Relaxed structures from a DFT study of interstitial O near the interface of SiO2 on 4H-SiC(11-20)

They can include metastable forms and reference structures, such as a clean host or a free molecule. Learned potentials proposed many of the starting structures, and made any amorphous part.

A periodic cell (C80H4O58Si106, charge +2), relaxed in HSE06:
248
Lattice="10.6618 0 0 0 10.0772 0 0.455 0.5969 26.1351" pbc="T T T"
C 8.096 2.123 0.541
Si 2.812 0.173 0.628
C 2.834 2.089 0.585
C 6.411 9.528 0.646
Si 8.125 0.227 0.741
Si 4.571 5.196 0.725
C 4.553 7.083 0.674
C 10.047 7.236 0.721
Si 6.348 7.617 0.664
Si 1.03 2.649 0.768
Si 6.325 2.735 0.772
C 0.938 4.546 0.803
C 6.337 4.601 0.839
Si 9.925 5.361 0.793
C 1.081 9.53 0.756
Si 1.172 7.67 0.893
Si 9.02 2.736 2.14
Si 0.129 0.182 2.242
Si 5.457 0.155 2.188
Si 3.697 2.676 2.182
C 7.277 7.115 2.231
Si 9.052 7.778 2.231
C 3.677 9.623 2.207
C 5.461 2.042 2.267
C 0.123 2.066 2.27
C 3.687 4.561 2.255
C 9.031 4.629 2.285
Si 1.911 5.172 2.3
Si 7.25 5.231 2.318
Si 3.727 7.721 2.254
C 9.021 9.666 2.251
C 1.987 7.045 2.384
C 2.797 2.067 3.747
C 8.137 2.095 3.73
C 6.363 9.621 3.742
Si 2.81 0.177 3.758
Si 8.133 0.204 3.774
Si 1.016 2.689 3.797
Si 6.353 2.691 3.784
C 1.021 4.569 3.837
C 6.353 4.579 3.828
Si 4.579 5.208 3.787
Si 9.914 5.221 3.816
C 4.617 7.105 3.784
C 9.923 7.121 3.784
Si 1.044 7.727 3.835
Si 6.386 7.736 3.772
C 1.036 9.617 3.771
Si 0.14 0.177 5.317
Si 5.47 0.174 5.295
C 0.132 2.065 5.334
C 5.467 2.065 5.321
Si 3.689 2.692 5.291
Si 9.022 2.703 5.293
C 3.694 4.58 5.33
Si 7.248 5.216 5.344
C 7.262 7.109 5.316
Si 3.709 7.73 5.314
Si 9.033 7.738 5.32
C 3.697 9.618 5.299
C 9.023 9.629 5.306
C 9.025 4.587 5.35
Si 1.92 5.212 5.351
C 1.931 7.105 5.359
Si 2.806 0.175 6.839
Si 8.135 0.179 6.844
C 2.8 2.067 6.835
C 8.132 2.072 6.841
C 4.595 7.106 6.848
Si 6.369 7.733 6.847
C 6.362 9.62 6.834
Si 1.025 2.695 6.863
Si 6.356 2.696 6.851
C 1.03 4.581 6.892
C 6.362 4.582 6.88
Si 4.586 5.214 6.86
Si 9.919 5.218 6.878
C 9.924 7.111 6.856
Si 1.039 7.732 6.876
C 1.03 9.621 6.853
C 5.463 2.068 8.391
C 10.793 2.071 8.406
Si 3.687 2.695 8.368
Si 9.021 2.699 8.379
C 3.698 4.581 8.402
C 9.03 4.584 8.425
Si 1.923 5.216 8.42
Si 7.255 5.217 8.405
C 1.929 7.11 8.409
C 7.261 7.109 8.384
Si 3.704 7.731 8.377
Si 9.035 7.733 8.386
C 3.694 9.619 8.375
C 9.025 9.622 8.377
Si 5.467 10.252 8.373
Si 10.798 10.256 8.389
C 2.787 2.065 9.896
C 8.124 2.072 9.918
Si 1.018 2.7 9.942
Si 6.351 2.699 9.921
Si 4.59 5.215 9.932
C 4.6 7.105 9.901
C 9.934 7.106 9.919
Si 1.042 7.736 9.936
Si 6.374 7.733 9.912
C 1.022 9.628 9.928
C 6.357 9.623 9.909
Si 2.797 10.25 9.908
Si 8.131 10.252 9.906
C 1.035 4.585 9.975
C 6.37 4.583 9.952
Si 9.927 5.217 9.96
Si 3.664 2.695 11.416
Si 9.008 2.701 11.443
C 7.291 7.109 11.442
Si 3.712 7.723 11.423
Si 9.062 7.732 11.442
C 3.684 9.613 11.444
C 9.022 9.62 11.433
Si 5.446 10.255 11.433
C 5.435 2.072 11.459
C 10.775 2.091 11.504
C 3.696 4.574 11.473
C 9.043 4.585 11.538
Si 1.931 5.228 11.51
Si 7.265 5.22 11.481
C 1.937 7.116 11.473
Si 10.791 10.267 11.463
C 8.049 2.026 12.938
C 2.733 2.053 12.901
C 4.659 7.05 12.893
Si 6.396 7.742 12.949
Si 8.088 10.218 12.943
Si 1.018 2.743 13.043
Si 6.311 2.701 12.987
C 6.377 4.58 13.034
Si 4.599 5.175 13.007
C 9.96 7.12 12.99
Si 1.086 7.764 13.021
C 1.006 9.636 12.998
C 6.316 9.629 12.958
Si 2.771 10.252 12.967
C 1.092 4.643 13.129
Si 9.975 5.247 13.073
Si 3.561 2.624 14.416
Si 8.931 2.624 14.378
Si 3.873 7.715 14.381
C 8.998 9.597 14.431
C 5.359 2.054 14.548
C 10.719 2.053 14.542
Si 7.215 5.325 14.543
C 7.275 7.179 14.518
C 2.092 7.265 14.549
Si 9.026 7.756 14.464
C 3.727 9.571 14.46
Si 5.477 10.237 14.536
Si 10.72 10.23 14.5
C 3.745 4.514 14.593
C 8.936 4.524 14.582
Si 2.05 5.375 14.653
H 8.491 9.94 15.34
H 2.906 2.103 15.633
O 9.858 7.126 15.736
O 4.756 7.31 15.707
O 5.568 2.709 15.784
O 6.215 9.511 15.792
O 3.119 9.568 15.769
O 8.473 2.255 15.937
O 0.366 2.506 15.912
O 6.384 5.056 15.914
O 0.619 9.547 15.865
Si 4.972 4.267 16.013
O 1.168 5.184 16.018
Si 6.277 7.871 15.977
Si 1.859 8.508 16.005
O 9.4 4.614 16.078
Si 10.471 5.887 16.526
Si 9.687 2.991 16.714
O 4.282 4.416 17.431
O 6.863 7.574 17.434
O 1.802 7.726 17.398
O 10.513 6.199 18.081
O 9.706 3.166 18.263
Si 0.945 7.279 18.719
Si 7.011 8.268 18.908
O 8.395 9.08 18.931
Si 4.529 3.979 18.972
O 4.171 2.416 19.132
O 3.894 7.514 19.181
O 5.804 9.295 19.189
O 6.083 4.203 19.318
O 10.92 8.609 19.254
O 9.946 0.94 19.498
Si 9.427 2.428 19.716
O 3.329 10.101 19.687
Si 9.687 9.465 19.801
O 3.619 4.834 19.948
O 1.578 6.507 19.95
Si 4.368 8.864 19.855
O 7.112 7.146 20.048
O 7.874 2.507 20.095
Si 3.298 1.545 20.175
O 1.798 2.139 20.235
Si 6.909 3.697 20.612
O 10.228 3.202 20.852
Si 2.576 5.63 20.858
O 7.759 4.925 21.204
Si 1.077 3.021 21.375
O 9.567 9.267 21.395
Si 7.297 6.44 21.483
O 4.616 8.675 21.46
O 1.687 4.49 21.586
O 3.809 1.702 21.698
O 5.911 3.209 21.762
O 3.274 6.471 22.036
O 5.902 6.503 22.293
O 8.459 7.12 22.377
Si 4.551 7.387 22.413
Si 5.004 2.209 22.626
Si 9.016 8.583 22.741
O 1.099 2.28 22.831
O 5.852 0.935 23.073
O 7.828 9.479 23.34
O 4.44 7.891 23.946
O 10.181 8.445 23.879
Si 7.127 0.679 23.999
O 8.067 2.001 23.972
O 4.475 2.95 23.958
O 10.04 3.734 24.051
Si 0.868 3.129 24.183
O 2.194 4.057 24.413
O 7.604 4.559 24.453
Si 8.645 3.292 24.751
Si 3.639 3.684 25.105
Si 3.966 8.355 25.388
Si 10.312 9.008 25.378
O 4.329 5.095 25.549
Si 7.776 5.779 25.527
O 7.459 7.398 25.482
O 3.869 9.99 25.505
O 6.451 10.553 25.486
O 0.983 9.982 25.57
O 9.165 10.133 25.57
O 0.755 2.457 25.662
H 5.999 2.92 25.738
O 9.385 5.632 25.702
O 2.475 7.755 25.721
H 1.917 5.54 26.066

A periodic cell (C80H4O57Si106), relaxed in r2SCAN:
247
Lattice="10.6618 0 0 0 10.0772 0 0.455 0.5969 26.1351" pbc="T T T"
C 8.113 2.132 0.52
Si 2.824 0.183 0.605
C 2.85 2.111 0.561
Si 8.131 0.234 0.733
Si 1.042 2.661 0.728
Si 4.602 5.216 0.731
C 4.57 7.1 0.673
C 10.057 7.247 0.722
Si 6.359 7.642 0.661
C 1.1 9.539 0.748
C 6.429 9.543 0.667
Si 6.342 2.747 0.761
C 0.95 4.56 0.798
C 6.363 4.614 0.832
Si 9.941 5.376 0.787
Si 1.182 7.693 0.885
Si 9.038 2.748 2.125
Si 0.143 0.192 2.216
Si 5.465 0.163 2.19
C 0.139 2.076 2.234
Si 3.713 2.687 2.17
C 3.703 4.572 2.245
C 7.287 7.127 2.227
Si 9.062 7.791 2.226
C 3.689 9.639 2.196
C 9.034 9.676 2.242
C 5.478 2.053 2.255
C 9.046 4.64 2.276
Si 1.929 5.184 2.294
Si 7.271 5.243 2.315
Si 3.734 7.735 2.251
C 1.995 7.056 2.374
Si 2.816 0.183 3.743
C 2.811 2.075 3.734
C 8.152 2.103 3.719
C 6.375 9.63 3.746
Si 8.146 0.209 3.763
Si 1.029 2.694 3.777
Si 6.369 2.697 3.777
C 1.036 4.576 3.828
C 6.367 4.587 3.822
Si 4.595 5.214 3.784
Si 9.93 5.227 3.811
C 4.627 7.115 3.781
C 9.932 7.129 3.783
Si 1.052 7.736 3.823
Si 6.396 7.746 3.768
C 1.044 9.626 3.764
Si 0.151 0.178 5.304
Si 5.481 0.177 5.291
C 0.146 2.07 5.318
C 5.48 2.071 5.314
Si 3.701 2.693 5.285
Si 9.035 2.704 5.287
C 3.705 4.583 5.325
C 9.037 4.591 5.345
Si 1.93 5.213 5.345
Si 7.261 5.218 5.341
C 7.271 7.113 5.316
Si 3.716 7.735 5.31
Si 9.042 7.743 5.315
C 3.705 9.624 5.294
C 9.032 9.634 5.306
C 1.938 7.109 5.354
Si 2.816 0.173 6.834
Si 8.146 0.178 6.839
C 2.812 2.068 6.832
C 8.144 2.073 6.837
C 4.602 7.106 6.849
Si 6.377 7.733 6.846
C 6.369 9.621 6.838
Si 1.035 2.692 6.856
Si 6.366 2.693 6.85
C 1.041 4.58 6.888
C 6.372 4.582 6.878
Si 4.596 5.212 6.859
Si 9.929 5.215 6.877
C 9.932 7.111 6.86
Si 1.046 7.732 6.872
C 1.038 9.621 6.852
C 5.475 2.065 8.391
C 10.805 2.067 8.403
Si 3.697 2.687 8.372
Si 9.03 2.691 8.381
C 3.707 4.575 8.402
C 9.04 4.579 8.425
Si 1.932 5.209 8.42
Si 7.263 5.21 8.408
C 1.936 7.104 8.411
C 7.268 7.104 8.388
Si 3.712 7.726 8.379
Si 9.043 7.728 8.389
C 3.702 9.615 8.379
C 9.033 9.618 8.382
Si 0.147 10.249 8.388
Si 5.478 10.247 8.375
C 2.8 2.056 9.903
C 8.136 2.063 9.919
Si 1.029 2.686 9.946
Si 6.358 2.685 9.93
Si 4.599 5.202 9.937
C 4.607 7.096 9.909
C 9.941 7.096 9.929
Si 1.05 7.726 9.942
Si 6.382 7.724 9.918
C 1.03 9.617 9.934
C 6.363 9.614 9.918
Si 2.807 10.239 9.915
Si 8.141 10.241 9.912
C 1.045 4.574 9.977
C 6.38 4.574 9.954
Si 9.936 5.206 9.964
Si 3.676 2.675 11.431
Si 9.02 2.681 11.449
Si 3.721 7.708 11.436
C 9.029 9.603 11.446
Si 5.456 10.242 11.447
C 5.449 2.059 11.466
C 10.788 2.075 11.507
C 3.706 4.557 11.478
C 9.053 4.569 11.543
Si 1.942 5.21 11.516
Si 7.273 5.204 11.49
C 1.944 7.099 11.483
C 7.297 7.095 11.452
Si 9.069 7.717 11.458
C 3.692 9.598 11.457
Si 10.801 10.248 11.472
C 2.746 2.03 12.914
C 8.064 2.006 12.934
C 4.664 7.03 12.91
Si 6.323 2.677 13.011
C 6.39 4.563 13.039
Si 4.607 5.154 13.017
C 9.969 7.098 13.013
Si 1.095 7.739 13.039
Si 6.4 7.726 12.961
C 1.014 9.612 13.01
C 6.321 9.61 12.976
Si 2.779 10.228 12.989
Si 8.093 10.195 12.959
Si 1.034 2.718 13.052
C 1.103 4.618 13.135
Si 9.99 5.226 13.08
Si 3.585 2.587 14.434
Si 8.938 2.595 14.374
Si 3.865 7.69 14.401
C 9.008 9.567 14.449
C 5.375 2.028 14.531
C 10.724 2.023 14.537
Si 7.227 5.303 14.55
C 7.288 7.156 14.527
Si 9.042 7.723 14.501
C 3.739 9.531 14.475
Si 10.729 10.202 14.513
C 3.756 4.486 14.598
C 8.941 4.493 14.573
C 2.09 7.228 14.571
Si 5.466 10.218 14.557
Si 2.058 5.342 14.669
H 8.503 9.915 15.357
H 2.911 2.074 15.642
O 4.763 7.274 15.727
O 5.567 2.683 15.82
O 9.859 7.083 15.79
O 3.123 9.515 15.82
O 6.22 9.482 15.814
O 8.46 2.215 15.922
O 0.368 2.465 15.936
O 6.404 5.038 15.924
O 0.621 9.522 15.883
Si 4.993 4.236 16.01
O 1.175 5.133 16.03
Si 6.289 7.838 15.982
Si 1.85 8.462 16.045
O 9.4 4.574 16.12
Si 10.488 5.837 16.581
Si 9.673 2.942 16.718
O 4.301 4.429 17.421
O 6.896 7.513 17.433
O 1.75 7.684 17.435
O 10.553 6.055 18.151
O 9.667 3.036 18.27
Si 1.038 7.108 18.853
Si 6.952 8.204 18.919
Si 4.558 4.028 18.971
O 8.291 9.104 18.992
O 5.603 9.068 19.091
O 4.24 2.451 19.171
O 6.135 4.205 19.295
O 10.838 8.404 19.357
O 9.977 0.846 19.594
O 3.497 7.47 19.588
Si 9.431 2.344 19.75
O 3.277 10.142 19.702
Si 9.647 9.362 19.844
O 3.662 4.97 19.863
Si 4.228 8.84 19.953
O 1.838 2.343 20.133
O 7.87 2.433 20.139
O 7.099 7.102 20.075
Si 3.276 1.611 20.163
Si 2.607 6.112 20.423
Si 6.911 3.657 20.608
O 10.205 3.242 20.803
O 1.54 4.898 21.1
Si 1.114 3.367 21.18
O 7.735 4.883 21.249
O 9.48 9.169 21.434
Si 7.212 6.384 21.52
O 4.669 8.748 21.521
O 3.758 1.682 21.704
O 5.86 3.19 21.72
O 3.115 6.634 21.94
O 5.765 6.428 22.235
Si 4.461 7.397 22.397
O 8.32 7.073 22.481
Si 4.957 2.213 22.614
O 1.247 2.664 22.664
Si 8.928 8.531 22.797
O 5.819 0.957 23.085
O 7.77 9.476 23.374
O 8.062 2.016 23.939
O 4.438 2.982 23.933
O 10.126 8.401 23.9
Si 7.097 0.704 24.01
O 10.033 3.769 24.004
O 4.434 7.853 23.951
Si 0.913 3.288 24.104
O 2.224 4.225 24.416
O 7.609 4.577 24.437
Si 8.654 3.302 24.726
Si 3.648 3.744 25.094
Si 3.974 8.351 25.387
Si 10.315 9.017 25.378
O 4.382 5.13 25.536
Si 7.791 5.797 25.516
O 7.472 7.419 25.474
O 0.988 9.981 25.522
O 3.88 9.99 25.481
O 6.433 10.601 25.499
O 0.821 2.516 25.552
O 9.165 10.145 25.554
H 6.009 2.954 25.726
O 9.404 5.649 25.686
O 2.484 7.75 25.718
H 1.929 5.571 26.07

A periodic cell (C160H8O115Si212, charge +1, net moment 1 μB), relaxed in HSE06:
495
Lattice="10.6618 10.0772 0 -10.6618 10.0772 0 0.455 0.5969 26.1351" pbc="T T T"
C -2.56 12.187 0.544
C 8.103 12.186 0.54
C 6.41 9.515 0.629
Si -7.867 10.224 0.631
Si 2.809 10.227 0.637
C -7.834 12.145 0.584
C 2.833 12.154 0.6
Si 4.569 5.175 0.725
C -6.102 7.076 0.679
C 4.545 7.065 0.661
C -0.617 7.228 0.731
Si -4.31 7.614 0.676
Si 6.339 7.613 0.673
C -9.589 9.502 0.747
C -4.243 9.516 0.65
Si -2.543 10.286 0.745
Si 8.115 10.28 0.729
Si 4.581 15.268 0.749
C -0.611 17.288 0.746
Si 1.025 2.632 0.775
C 0.939 4.528 0.791
C -4.319 4.59 0.845
Si -0.733 5.353 0.796
C 1.087 9.521 0.776
Si 1.031 12.713 0.787
Si -4.334 12.798 0.781
Si 6.332 12.799 0.787
C 0.938 14.607 0.807
C -4.326 14.666 0.837
Si -0.739 15.421 0.81
Si 1.167 7.674 0.912
Si 1.178 17.738 0.89
Si -1.638 2.725 2.145
Si 0.126 0.164 2.225
C 3.685 4.544 2.247
C -3.386 7.104 2.234
C 7.271 7.103 2.231
Si -1.613 7.77 2.237
C -6.99 9.613 2.204
C 3.679 9.611 2.207
C -1.641 9.656 2.248
C 9.015 9.652 2.239
Si -5.213 10.218 2.183
Si 0.131 10.249 2.243
Si 5.452 10.219 2.177
Si -6.965 12.737 2.187
Si 3.702 12.742 2.199
Si -1.641 12.803 2.152
Si -1.613 17.842 2.241
C 0.123 2.049 2.268
C -1.628 4.618 2.279
Si -3.404 5.221 2.328
Si 1.913 5.157 2.298
Si -6.94 7.71 2.262
Si 3.72 7.706 2.255
C -5.201 12.107 2.266
C 0.12 12.132 2.275
C 5.464 12.107 2.271
C 3.688 14.626 2.261
C -1.635 14.693 2.291
Si 1.915 15.237 2.31
Si -3.412 15.297 2.324
C 1.984 7.028 2.386
C 1.986 17.107 2.38
C -4.303 9.613 3.739
C 6.36 9.612 3.737
C -7.868 12.132 3.742
C 2.795 12.133 3.75
C -2.528 12.163 3.731
C 8.136 12.162 3.726
Si 1.014 2.675 3.798
C -4.31 4.568 3.827
C 1.02 4.557 3.827
Si -0.746 5.21 3.813
Si 4.58 5.195 3.786
C -6.047 7.096 3.786
C -0.742 7.112 3.785
C 4.615 7.095 3.78
Si -4.28 7.729 3.773
Si 1.039 7.717 3.833
Si 6.382 7.728 3.773
C -9.634 9.605 3.767
C 1.032 9.607 3.777
Si -7.863 10.241 3.752
Si 2.804 10.241 3.756
Si -2.533 10.27 3.77
Si 8.129 10.268 3.766
Si -4.31 12.756 3.788
Si 1.015 12.756 3.805
Si 6.354 12.755 3.791
C -4.311 14.645 3.827
C 1.019 14.636 3.838
Si -0.749 15.288 3.824
Si 4.581 15.274 3.796
C -0.744 17.188 3.792
Si 1.038 17.793 3.829
Si 0.134 0.165 5.309
C 0.129 2.055 5.329
Si -1.643 2.69 5.293
C -1.641 4.577 5.336
C 3.691 4.571 5.322
Si -3.416 5.205 5.343
Si 1.917 5.2 5.342
C -3.404 7.101 5.315
C 7.258 7.101 5.318
Si -6.961 7.722 5.313
Si -1.634 7.732 5.316
Si 3.704 7.721 5.31
C -6.973 9.611 5.295
C -1.645 9.623 5.306
C 3.693 9.61 5.298
C 9.016 9.621 5.306
Si -5.198 10.242 5.289
Si 0.136 10.244 5.314
Si 5.467 10.241 5.29
C -5.198 12.135 5.32
C 0.129 12.134 5.335
C 5.464 12.133 5.322
Si -6.976 12.758 5.291
Si -1.643 12.769 5.299
Si 3.687 12.758 5.298
C 3.688 14.648 5.33
Si -3.416 15.283 5.346
Si -1.635 17.808 5.322
C 1.928 7.096 5.354
C -1.64 14.656 5.352
Si 1.915 15.279 5.354
C 1.924 17.174 5.357
C -6.074 7.099 6.846
C 4.591 7.099 6.844
Si -4.3 7.726 6.842
Si 6.363 7.726 6.847
C -4.308 9.615 6.832
C 6.354 9.614 6.836
Si -7.864 10.244 6.832
Si -2.533 10.249 6.839
Si 2.801 10.243 6.837
Si 8.129 10.248 6.841
C -7.866 12.138 6.831
C -2.534 12.144 6.842
C 2.796 12.137 6.839
C 8.126 12.141 6.837
Si 1.019 2.684 6.86
C -4.309 4.574 6.872
C 1.026 4.572 6.874
Si -0.748 5.208 6.861
Si 4.584 5.205 6.855
C -0.742 7.104 6.852
Si 1.033 7.726 6.869
C -9.64 9.614 6.851
C 1.024 9.615 6.854
Si -4.311 12.764 6.854
Si 1.02 12.762 6.868
Si 6.35 12.762 6.856
C -4.303 14.652 6.879
C 1.024 14.651 6.893
Si -0.748 15.287 6.883
Si 4.579 15.281 6.861
C -0.745 17.181 6.863
Si 1.031 17.803 6.875
C 0.125 2.064 8.402
Si -1.649 2.689 8.379
C -1.641 4.577 8.39
C 3.696 4.574 8.392
Si -3.415 5.207 8.396
Si 1.92 5.207 8.401
C -3.408 7.102 8.377
C 1.926 7.102 8.398
C 7.255 7.103 8.388
Si -6.966 7.724 8.374
Si -1.634 7.728 8.38
Si 3.7 7.724 8.373
C -6.976 9.613 8.371
C -1.644 9.619 8.375
C 3.688 9.613 8.378
C 9.016 9.616 8.382
Si -5.201 10.246 8.367
Si 0.132 10.249 8.387
Si 5.463 10.245 8.375
C -5.202 12.141 8.39
C 0.128 12.144 8.411
C 5.458 12.139 8.394
Si -6.98 12.763 8.367
Si -1.646 12.768 8.385
Si 3.682 12.761 8.376
C 3.688 14.65 8.401
C -1.636 14.656 8.428
Si -3.411 15.287 8.408
Si 1.915 15.285 8.424
C 1.92 17.18 8.411
Si -1.635 17.805 8.391
Si 0.128 20.325 8.386
Si 1.011 2.691 9.94
C -4.305 4.576 9.936
C 1.031 4.577 9.938
Si -0.743 5.209 9.913
Si 4.589 5.207 9.925
C -6.07 7.098 9.898
C -0.732 7.103 9.91
C 4.597 7.099 9.899
Si -4.294 7.727 9.904
Si 1.037 7.73 9.923
Si 6.368 7.729 9.917
C -9.65 9.621 9.929
C -4.313 9.618 9.904
C 1.017 9.623 9.928
C 6.348 9.618 9.918
Si -7.873 10.244 9.902
Si -2.537 10.247 9.903
Si 2.794 10.243 9.912
Si 8.124 10.248 9.912
C -7.879 12.136 9.892
C -2.541 12.146 9.921
C 2.787 12.136 9.906
C 8.118 12.142 9.919
Si -4.318 12.767 9.928
Si 6.343 12.765 9.932
Si 4.581 15.282 9.93
C -0.738 17.18 9.931
Si 1.033 17.808 9.939
Si 1.016 12.767 9.951
C -4.293 14.656 9.952
C 1.028 14.655 9.981
Si -0.743 15.288 9.967
Si -1.661 2.698 11.45
C -1.627 4.583 11.445
C -3.377 7.104 11.429
Si -6.957 7.716 11.42
Si -1.606 7.729 11.44
Si 3.708 7.716 11.421
C -6.985 9.605 11.436
C -1.647 9.616 11.431
Si -5.222 10.252 11.428
Si 5.444 10.254 11.449
Si -7.002 12.762 11.416
Si 3.668 12.76 11.433
C 0.107 2.085 11.502
C 3.695 4.566 11.456
Si -3.402 5.209 11.457
Si 1.928 5.214 11.467
C 1.935 7.107 11.451
C 7.283 7.107 11.455
C 3.68 9.607 11.453
C 9.008 9.623 11.451
Si 0.124 10.257 11.462
Si 10.78 10.264 11.464
C -5.228 12.146 11.46
C 5.442 12.146 11.476
C 0.111 12.162 11.511
Si -1.658 12.765 11.452
C 3.691 14.643 11.475
C -1.625 14.655 11.547
Si -3.406 15.292 11.488
Si 1.928 15.295 11.515
C 1.927 17.185 11.477
Si -1.611 17.813 11.456
C -6.009 7.04 12.886
C 4.655 7.039 12.896
Si -4.276 7.738 12.932
Si -2.582 10.195 12.945
C -7.937 12.118 12.891
C -2.613 12.091 12.942
C 2.733 12.119 12.916
Si 1.01 2.735 13.046
C -4.278 4.578 13.015
C 1.077 4.629 13.036
Si -0.714 5.235 12.955
Si 4.583 5.163 13
C -0.706 7.116 12.985
Si 1.074 7.743 12.995
Si 6.386 7.748 12.96
C -4.354 9.625 12.952
C 1.001 9.621 12.998
C 6.307 9.635 12.985
Si -7.897 10.244 12.958
Si 2.765 10.237 12.981
Si 8.083 10.249 12.971
C 8.083 12.139 12.981
Si -4.358 12.766 13.007
Si 6.33 12.772 13.022
C -4.291 14.652 13.036
Si 4.609 15.243 13.002
C -0.708 17.192 13.01
Si 1.08 17.839 13.025
C 0.998 19.71 13.001
Si 1.02 12.802 13.054
C 1.088 14.709 13.142
Si -0.691 15.318 13.077
Si -1.688 2.746 14.43
Si -6.788 7.71 14.374
Si 3.845 7.694 14.378
C -6.924 9.554 14.435
C -1.675 9.558 14.439
Si -7.104 12.674 14.408
Si -1.737 12.685 14.378
Si 3.578 12.687 14.431
C -1.628 4.624 14.464
Si -3.376 5.314 14.491
C -3.401 7.175 14.485
C 2.069 7.212 14.514
C 7.27 7.173 14.538
Si -1.64 7.7 14.504
C 3.705 9.534 14.478
C 8.991 9.596 14.45
Si -5.204 10.24 14.524
Si 0.039 10.198 14.494
Si 10.706 10.251 14.498
C -5.311 12.13 14.528
C 5.362 12.129 14.547
Si -3.463 15.395 14.547
Si -1.641 17.836 14.483
C 0.059 2.064 14.578
C 3.707 4.498 14.574
Si 1.981 5.332 14.581
Si 5.437 10.235 14.563
C 0.049 12.106 14.551
C -1.735 14.591 14.587
C 3.755 14.59 14.595
C 2.091 17.332 14.556
Si 2.061 15.445 14.655
H -2.178 9.921 15.341
H 8.491 9.959 15.355
H -7.776 12.169 15.62
H 2.894 12.181 15.637
O -5.897 7.306 15.711
O 4.733 7.286 15.717
O 0.955 5.072 15.811
O -0.967 6.933 15.833
O -4.453 9.508 15.786
O 3.042 9.484 15.782
O 6.186 9.491 15.823
O -7.538 9.576 15.758
O -5.144 12.784 15.808
O 5.512 12.773 15.837
O -0.814 17.195 15.773
O -4.217 5.032 15.864
Si -0.65 5.324 15.899
Si -4.367 7.865 15.943
Si 1.778 8.401 15.949
O 0.552 9.463 15.857
O -2.204 12.325 15.943
O 0.358 12.557 15.93
O -4.31 15.133 15.911
O 0.611 19.62 15.855
O 0.335 2.458 15.965
Si 6.253 7.852 15.985
O 8.459 12.428 15.951
Si -5.724 14.335 15.987
Si 5.02 14.351 15.99
O 1.182 15.253 16.035
Si 1.866 18.607 15.971
O -1.256 14.683 16.102
Si -0.176 15.953 16.535
Si -0.985 13.057 16.708
Si -0.974 2.823 16.928
O -1.063 4.44 17.201
O 1.653 7.581 17.322
O 4.251 4.46 17.416
O -3.74 7.588 17.409
O 4.375 14.613 17.43
O 1.844 17.889 17.411
O 6.812 7.532 17.471
O -0.076 16.283 18.102
O -0.968 2.089 18.329
O -0.982 13.216 18.265
Si 0.929 17.471 18.677
O -6.397 7.635 18.947
Si 1.709 7.662 18.93
Si -3.404 8.202 18.873
O -1.923 8.833 18.887
Si 6.907 8.196 18.958
Si -6.183 14.145 18.961
Si 4.57 14.223 18.976
O 8.248 9.072 19.071
O 0.133 18.778 19.132
O 5.608 9.13 19.152
O -4.55 9.313 19.233
O -6.678 12.638 19.217
O 4.246 12.659 19.192
O 3.27 7.898 19.252
O -4.61 14.236 19.284
O 0.687 8.812 19.394
O 6.09 14.47 19.427
O -0.724 11.003 19.529
O -7.1 10.133 19.598
Si -1.267 12.486 19.71
O 1.374 6.309 19.764
Si -6.018 8.973 19.836
Si -0.735 9.423 19.815
O 3.338 10.342 19.767
Si -1.351 2.134 19.895
O 3.697 5.098 19.897
Si 4.204 9.011 19.925
O 3.562 15.054 19.891
O 1.76 16.914 19.923
O -3.444 7.108 20.043
Si 9.555 9.227 20.007
O -2.824 12.548 20.084
O 7.769 12.591 20.117
O 6.995 7.123 20.154
Si -7.392 11.593 20.205
Si 3.32 11.86 20.231
O 1.824 12.455 20.211
O 1.699 1.855 20.285
O 9.655 10.754 20.454
Si -3.813 13.721 20.593
O -0.463 3.166 20.745
Si 6.913 13.835 20.668
Si 2.433 5.58 20.769
O -0.503 13.309 20.841
Si 2.546 15.839 20.84
O -3.02 14.961 21.236
Si 1.003 2.874 21.335
O -2.82 4.919 21.273
O 1.749 4.295 21.434
O -5.974 8.65 21.41
O -0.949 9.202 21.393
Si 1.016 13.256 21.353
O -1.096 18.497 21.392
Si -3.283 6.438 21.502
O 4.482 8.627 21.463
O 1.526 14.78 21.498
Si -3.602 16.424 21.575
O -6.89 11.689 21.733
O -4.837 13.213 21.704
O 3.792 11.944 21.763
O 5.909 13.39 21.831
O 2.953 6.545 21.966
O 3.321 16.584 22.034
O 5.56 6.313 22.18
O -4.701 6.522 22.279
O -2.144 7.129 22.399
Si 4.312 7.319 22.398
Si -6.05 7.396 22.425
Si -5.68 12.225 22.643
Si -1.569 8.589 22.746
Si 5.04 12.347 22.682
O -2.65 17.057 22.72
O 1.021 2.233 22.829
O 1.11 12.487 22.779
Si -1.77 18.405 22.851
O 5.889 11.038 23.023
O -4.782 10.978 23.06
O 7.914 9.553 23.192
O -2.766 9.517 23.266
O 4.321 7.833 23.921
O -6.189 7.922 23.936
O -0.437 8.443 23.899
Si -3.498 10.745 24
Si 7.165 10.751 23.967
O -2.587 12.087 23.963
O 8.077 12.092 23.966
O -6.185 12.984 23.964
O 4.521 13.019 24.041
O -0.593 18.334 23.97
O -0.62 3.743 24.057
O -0.621 13.822 24.062
Si 0.855 3.103 24.183
Si 0.881 13.248 24.19
O 2.204 4.01 24.366
O 2.228 14.151 24.399
O -3.055 4.56 24.458
O -3.06 14.623 24.463
Si -2.013 3.295 24.772
Si -2.012 13.365 24.776
Si 3.635 3.65 25.113
Si 3.646 13.764 25.153
Si -6.683 8.348 25.4
Si 3.937 8.332 25.395
Si -0.337 9.013 25.403
O 6.462 10.489 25.426
Si -0.375 19.037 25.41
O 4.327 5.066 25.539
Si -2.885 5.777 25.542
O -3.207 7.394 25.481
O 7.455 7.395 25.489
O -6.788 9.981 25.5
O 3.863 9.969 25.499
O 9.141 10.098 25.546
O -4.197 10.512 25.461
Si -2.887 15.851 25.534
O 0.957 20.007 25.538
O 0.979 9.984 25.572
O -1.512 10.118 25.557
O 0.78 12.541 25.646
O 4.334 15.181 25.564
O 0.757 2.438 25.658
O -1.275 5.632 25.701
O 2.451 7.738 25.731
H -4.658 12.978 25.744
O -1.279 15.699 25.71
O 2.49 17.813 25.712
H 6.012 12.975 25.753
H 1.92 5.522 26.056
H 1.917 15.608 26.074
